* non-crystalline Ga-Zn oxide of metal composition Ga:Zn = 2:1, Zn atom (bonded to 4 O at 1.94 to 2.01 Å), quenched, defect-free, sample ID 4: LAK on r2SCAN geometries (remark: such values missed their lab check; a learned potential made the glass) ⁶⁷Zn quadrupole coupling constant (C_Q) 9.1 MHz
* amorphous 2:3:1 indium-gallium-zinc oxide, Zn atom (bonded to 4 O; to 5 O without the defect; 3.56 Å from the defect) at interstitial H (charge -1; as H on metal; nearest metals Zn at 1.6 Å, Ga at 1.7 Å, Ga at 3.2 Å, Ga at 3.5 Å and Zn at 3.6 Å): r2SCAN meta-GGA (remark: such values missed their lab check; a learned potential made the glass; usually not the lowest form at this charge) ⁶⁷Zn quadrupole coupling constant (C_Q) 26.1 MHz, quadrupolar asymmetry parameter ηQ 0.56